Calculated properties

r²SCAN+rVV10 run on SiH(NMe2)3 adsorbed on amorphous Al2O3 with 7.2 OH per nm², molecular adsorbate, areal density 0.90 nm⁻² (remark: one small patch, and a learned potential made the glass; the surface is metastable, as it has a lower form) finished: shortest N(adsorbate)-Al(surface) bond length = 2.14 angstrom, shortest hydrogen bond donated by surface O-H groups, H···N distance = 1.75 angstrom, largest change in Si-N bond length on adsorption = 0.100 angstrom, largest change in C-N bond length on adsorption = 0.051 angstrom, largest change in Si-H bond length on adsorption = -0.027 angstrom
rev-vdW-DF2 run on atomic N adsorbed on Al-terminated θ-CuAl2(001) finished: shortest adsorbate-to-substrate N–Al bond distance = 1.84 angstrom
r²SCAN+rVV10 run on NH2 adsorbed on the clean Al(111) surface, molecular adsorbate, areal density 0.91 nm⁻² finished: shortest N(adsorbate)-Al(surface) bond length = 2.00 angstrom, largest change in N-H bond length on adsorption = -0.007 angstrom
r²SCAN+rVV10 run on N2H4 adsorbed on a bare NiAl(110) slab, molecular adsorbate, areal density 1.08 nm⁻² finished: shortest N(adsorbate)-Al(surface) bond length = 2.06 angstrom, largest change in d(N–N) from the free to the adsorbed molecule = 0.031 angstrom, largest change in N-H bond length on adsorption = 0.012 angstrom
rev-vdW-DF2 run on Al(N(CH3)2)3 adsorbed on Al/Rh-terminated RhAl(110) precovered with 12.4 F per nm², simulation cell of 1.77 nm² in the surface plane (remark: the surface itself rearranges; the layer rearranges into a higher form than its reference, and a lower one may exist; an adsorbed state may be short-lived; the layer has a lower arrangement that the search missed; may include a further rebuilding of the surface) finished: shortest adsorbate-to-substrate N–Al bond distance = 2.04 angstrom, longest Al–N bond in the adsorbed species = 1.93 angstrom, longest C–N bond in the adsorbed species = 1.50 angstrom
rev-vdW-DF2 run on Me-amd adsorbed on Al-terminated RuAl(100), Me-amd: N,N'-dimethylacetamidinate finished: shortest adsorbate-to-substrate N–Al bond distance = 1.97 angstrom, longest C–N bond in the adsorbed species = 1.46 angstrom, internal C-C bond length of the adsorbate = 1.51 angstrom
rev-vdW-DF2 run on N(CH3)3 adsorbed on the Al-terminated (110) surface of γ-TiAl finished: shortest adsorbate-to-substrate N–Al bond distance = 2.20 angstrom, C–N bond length in the adsorbate = 1.48 angstrom
rev-vdW-DF2 run on N adatom on the Al-terminated (110) surface of Al3Ti finished: shortest adsorbate-to-substrate N–Al bond distance = 1.84 angstrom, shortest adsorbate-to-substrate N–Ti bond distance = 1.89 angstrom